Calculated properties

| Formula | Symmetry | System | Functional | Remark | Ballistic conductance ratio G/G_clean (same crystallographic direction) |
|---|---|---|---|---|---|
| molybdenum (Mo) | #229 | freestanding (100) thin film (t = 0.63 nm), slab of 4 atomic layers, ordered H adlayer (10.1 atoms/nm²) on the top surface, 300 K, transport along [011] | r²SCAN | not checked against measurements; for the clean film: magnetic here, unlike the bulk, perhaps spuriously; for the clean film: functionals differ widely on its moments | 0.929 |
| CoSi | P213 | free-standing 1.1 nm thick (100) film, 20 atomic layers, both faces Co/Si-terminated and cut 0.87 Å above the next Co/Si layer, with 5.2 O atoms/nm² adsorbed in an ordered layer on the top face, 300 K, current along the more conductive in-plane <100> axis | PBEsol on rescaled r²SCAN geometries | not checked against measurements; for the clean film: functionals differ widely on its moments | 0.727 |
| iridium (Ir) | #225 | freestanding (110) thin film (t = 1.09 nm), slab of 8 atomic layers, ordered N adlayer (9.5 atoms/nm²) on the top surface, 300 K, transport along [001] | PBEsol on rescaled r²SCAN geometries | not checked against measurements; for the clean film: a lower magnetic state may have been missed; for the clean film: functionals differ widely on its moments | 0.733 |
| ruthenium monoaluminide (RuAl) | #221 | freestanding (110) thin film (t = 1.9 nm), slab of 9 atomic layers, ordered H adlayer (7.9 atoms/nm²) on the top surface, 300 K, transport along [001] | PBEsol on rescaled r²SCAN geometries | not checked against measurements; a slightly lower magnetic state may exist; for the clean film: functionals differ widely on its moments | 0.930 |